crystal, space group, system, method, remark, result
4H-silicon carbide, P6_3mc, "beryllium–hydrogen complex (Be_Si–H_i), in its lowest form at each charge", HSE06, not checked against measurements, "V_rel (q = -1, E_F = VBM) 2.8 Å3; V_rel (q = -1, E_F = CBM) 2.4 Å3; strain derivative of the defect formation energy, dE_f/dε, for biaxial tension in the (001) plane, q = -1, E_F at the VBM 39 meV/%; strain coefficient of the formation energy for uniaxial stress along [100], tension positive, charge state q = -1, E_F = VBM 16 meV/%"
zinc-blende InP, F-43m, "N on P's site next to a vacancy of P, in the lowest form on its migration path", r2SCAN, a rival form or path lies close; this method missed its lab check, "V_rel (q = -1, E_F = VBM) -48.2 Å3; V_rel (q = -1, E_F = CBM) -61.8 Å3"
gallium nitride (GaN), -, "calcium–iron complex (Ca_Ga–Fe_Ga), in its lowest form at each charge", HSE06, not checked against measurements, "V_rel (q = 0) 10.5 Å3; slope of the defect formation energy versus biaxial strain in the (001) plane (tensile positive) for charge state 0 -253 meV/%; strain sensitivity of the defect formation energy under [100] uniaxial tensile stress, signed minimum over orientations (q = 0) -90 meV/%; strain derivative of the defect formation energy for uniaxial stress along [100] (tensile strain positive), charge state 0, maximum over defect orientations -84 meV/%"
monoclinic hafnium oxide, P2_1/c, "lanthanum–tin complex (La_Hf–Sn_Hf), in its lowest form at each charge", HSE06, not checked against measurements, V_rel (q = 0) 15.2 Å3
aluminum nitride (AlN), -, "yttrium–zirconium complex (Y_Al–Zr_Al), in its lowest form at each charge", DD-r2SCAN, not checked against measurements, "V_rel (q = 0) 21.9 Å3; slope of the defect formation energy versus biaxial strain in the (001) plane (tensile positive) for charge state 0 -622 meV/%; strain sensitivity of the defect formation energy under [100] uniaxial tensile stress, signed minimum over orientations (q = 0) -242 meV/%; strain derivative of the defect formation energy for uniaxial stress along [100] (tensile strain positive), charge state 0, maximum over defect orientations -211 meV/%"
rutile tin dioxide, P4_2/mnm, "aluminum–gallium complex (Al_Sn–Ga_Sn), in its lowest form at each charge", DD-r2SCAN, not checked against measurements, "V_rel (q = -1, E_F = VBM) -10.5 Å3; V_rel (q = -1, E_F = CBM) -19.1 Å3"
β-silicon nitride, -, "silicon–titanium complex (Si_N–Ti_Si), in its lowest form at each charge", r2SCAN, not checked against measurements, "V_rel (q = +1, E_F = VBM) 18.2 Å3; V_rel (q = +1, E_F = CBM) 20.5 Å3; strain derivative of the defect formation energy, dE_f/dε, for biaxial tension in the (001) plane, q = +1, E_F at the VBM -620 meV/%; strain sensitivity of the defect formation energy under [100] uniaxial tensile stress, signed minimum over orientations (q = +1, Fermi level at VBM) -314 meV/%; max. dE_f/dε over orientations (uniaxial stress ∥ [100], tensile ε > 0, q = +1, E_F = E_VBM) -84 meV/%"
gallium phosphide (GaP), -, "gallium-site nickel (Ni_Ga), in its lowest form at each charge", DD-r2SCAN, not checked against measurements, "V_rel (q = -1, E_F = VBM) -4.7 Å3; V_rel (q = -1, E_F = CBM) -1.8 Å3; strain derivative of the defect formation energy, dE_f/dε, for biaxial tension in the (001) plane, q = -1, E_F at the VBM 30 meV/%; strain sensitivity of the defect formation energy under [110] uniaxial tensile stress, signed minimum over orientations (q = -1, Fermi level at VBM) -1 meV/%; max. dE_f/dε over orientations (uniaxial stress ∥ [110], tensile ε > 0, q = -1, E_F = E_VBM) 30 meV/%"
HfSiO4, I41/amd, "P on Si's site next to Ti on Hf's site, in its lowest form at each charge", r2SCAN, not checked against measurements, V_rel (q = 0) -3.1 Å3
germanium (Ge), -, "gallium–nitrogen complex (Ga_Ge–N_Ge), in its lowest form at each charge", r2SCAN, -, "V_rel (q = -1, E_F = VBM) -21.8 Å3; V_rel (q = -1, E_F = CBM) -29.2 Å3; strain derivative of the defect formation energy, dE_f/dε, for biaxial tension in the (001) plane, q = -1, E_F at the VBM 127 meV/%; strain sensitivity of the defect formation energy under [110] uniaxial tensile stress, signed minimum over orientations (q = -1, Fermi level at VBM) 54 meV/%; max. dE_f/dε over orientations (uniaxial stress ∥ [110], tensile ε > 0, q = -1, E_F = E_VBM) 71 meV/%"
gallium arsenide (GaAs), -, "boron–gallium complex (B_Ga–Ga_As), in its lowest form at each charge", DD-r2SCAN, the spin is unsure, "V_rel (q = 0) -13.1 Å3; minimum dE_f/dε over defect orientations for biaxial tensile strain in the (001) plane, charge state 0 31 meV/%; maximum dE_f/dε over defect orientations for biaxial tensile strain in the (001) plane, charge state 0 90 meV/%; strain sensitivity of the defect formation energy under [110] uniaxial tensile stress, signed minimum over orientations (q = 0) 10 meV/%; strain derivative of the defect formation energy for uniaxial stress along [110] (tensile strain positive), charge state 0, maximum over defect orientations 75 meV/%"
theta-alumina, C2/m, "calcium at an interstitial site (Ca_i), in the lowest form on its migration path", HSE06, not checked against measurements, "V_rel (q = +2, E_F = VBM) 19.0 Å3; V_rel (q = +2, E_F = CBM) 33.5 Å3"
diamond cubic Si, Fd-3m, "N on Si's site next to Te on Si's site, in its lowest form at each charge", DD-r2SCAN, -, "V_rel (q = +1, E_F = VBM) -9.2 Å3; V_rel (q = +1, E_F = CBM) -11.9 Å3; strain derivative of the defect formation energy, dE_f/dε, for biaxial tension in the (001) plane, q = +1, E_F at the VBM 72 meV/%; strain sensitivity of the defect formation energy under [110] uniaxial tensile stress, signed minimum over orientations (q = +1, Fermi level at VBM) -46 meV/%; max. dE_f/dε over orientations (uniaxial stress ∥ [110], tensile ε > 0, q = +1, E_F = E_VBM) 113 meV/%"
rhombohedral perovskite lanthanum aluminate, -, "calcium–fluorine complex (Ca_La–F_O), in its lowest form at each charge", HSEsol, "rough, as the host's stress is far from linear; depends on the cell's size; not checked against measurements", "V_rel (q = 0) -1.6 Å3; slope of the defect formation energy versus biaxial strain in the (001) plane (tensile positive) for charge state 0 223 meV/%; strain sensitivity of the defect formation energy under [100] uniaxial tensile stress, signed minimum over orientations (q = 0) 39 meV/%; strain derivative of the defect formation energy for uniaxial stress along [100] (tensile strain positive), charge state 0, maximum over defect orientations 45 meV/%"
gallium antimonide (GaSb), -, "zinc–vacancy complex (Zn_Ga–V_Sb), in its lowest form at each charge", HSE06, not checked against measurements, "V_rel (q = +2, E_F = VBM) 27.8 Å3; V_rel (q = +2, E_F = CBM) 76.8 Å3; strain derivative of the defect formation energy, dE_f/dε, for biaxial tension in the (001) plane, q = +2, E_F at the VBM -108 meV/%; strain sensitivity of the defect formation energy under [110] uniaxial tensile stress, signed minimum over orientations (q = +2, Fermi level at VBM) -61 meV/%; max. dE_f/dε over orientations (uniaxial stress ∥ [110], tensile ε > 0, q = +2, E_F = E_VBM) -43 meV/%"
Al4Ca, I4/mmm, "oxygen–vacancy complex (O_i–V_Al), vacancy on the 4e Al site, in a hole beside the vacant site", r2SCAN, -, Ω_rel (supercell size: 180 sites) -9.3 Å3; shortest defect–Al distance 1.78 Å; separation between the O defect and the vacancy center 2.35 Å